Relaxed structures from a DFT study of the reaction Si2Cl6* → SiCl2SiCl3* + Cl* on Si-terminated NbSi2(10-12) precovered with 7.8 Cl per nm²

They can include metastable forms and reference structures, such as a clean host or a free molecule. Learned potentials proposed many of the starting structures, and made any amorphous part.

A slab (Cl12Nb27Si60), relaxed in rev-vdW-DF2 with the first 45 atoms held:
99
Lattice="14.3393 0 0 -4.658 10.7008 0 0 0 27.5" pbc="T T F"
Si 10.837 1.617 6
Si 6.56 2.243 6.037
Si -0.275 5.184 6
Si 9.787 5.81 6.037
Si 2.952 8.751 6
Si -1.325 9.377 6.037
Si 13.782 0.504 6.487
Si 2.67 4.071 6.487
Si 5.897 7.638 6.487
Nb 8.364 0.541 6.881
Si 4.105 1.081 6.863
Nb 11.592 4.108 6.881
Si 7.332 4.648 6.863
Nb 0.479 7.674 6.881
Si 10.559 8.215 6.863
Nb 0.284 2.986 7.313
Nb 3.511 6.553 7.313
Nb 6.738 10.12 7.313
Nb 1.702 0.082 7.744
Nb 4.929 3.648 7.744
Nb 8.156 7.215 7.744
Si 9.119 3.031 7.763
Si -1.993 6.598 7.763
Si 1.234 10.165 7.763
Si 12.238 1.901 8.138
Si 1.126 5.468 8.138
Si 4.353 9.035 8.138
Si 6.803 2.023 8.588
Si 2.526 2.649 8.626
Si 10.03 5.59 8.588
Si 5.753 6.216 8.626
Si -1.082 9.157 8.588
Si 8.981 9.783 8.626
Si 9.748 0.911 9.076
Si -1.364 4.478 9.076
Si 1.863 8.045 9.076
Nb 4.331 0.947 9.47
Si 0.071 1.487 9.451
Nb 7.558 4.514 9.47
Si 3.298 5.054 9.451
Nb 10.785 8.081 9.47
Si 6.525 8.621 9.451
Nb 10.589 3.393 9.901
Nb -0.523 6.96 9.901
Nb 2.704 10.526 9.901
Nb 12.004 0.499 10.28
Si 5.085 3.44 10.318
Nb 0.878 4.06 10.3
Si 8.305 6.989 10.321
Nb 4.127 7.613 10.345
Si -2.76 10.58 10.339
Si 8.227 2.294 10.704
Si 11.395 5.872 10.693
Si 0.296 9.414 10.706
Si 2.727 2.425 11.12
Si 4.97 10.214 11.138
Si 12.882 3.104 11.168
Si 1.731 6.657 11.223
Si 9.164 9.553 11.184
Si 5.92 5.979 11.296
Si 5.761 1.335 11.673
Si -2.197 8.451 11.735
Si 8.912 4.891 11.753
Nb 0.3 1.409 12.042
Nb 3.489 4.879 12.04
Nb 6.795 8.54 11.953
Si -0.833 5.437 12.111
Si 2.484 8.95 12.081
Si 10.467 1.855 12.162
Nb 6.548 3.728 12.432
Nb 9.8 7.344 12.394
Nb 3.334 0.215 12.535
Nb 8.048 0.771 12.82
Nb 11.156 4.36 12.788
Si 12.297 0.284 12.854
Nb 0.003 8.043 12.901
Si 4.527 8.076 12.981
Si -3.741 9.87 13.096
Si 4.242 2.638 13.213
Si 1.211 5.368 13.197
Si 7.463 6.33 13.253
Si 1.081 10.324 13.434
Si 8.852 3.112 13.506
Si 1.829 2.904 13.64
Si 12.869 2.591 13.732
Si -2.261 6.625 13.679
Si 5.522 10.212 13.843
Cl 4.117 6.283 14.193
Cl 9.703 8.738 14.714
Cl -1.317 9.545 14.761
Cl 5.566 3.313 14.88
Cl 1.041 6.746 14.934
Cl 6.874 0.266 15.144
Cl 9.947 4.006 15.124
Cl 7.317 6.289 15.35
Cl 1.933 3.078 15.746
Cl 12.945 2.123 15.781
Cl -2.19 6.531 15.782
Cl 5.842 9.847 15.883
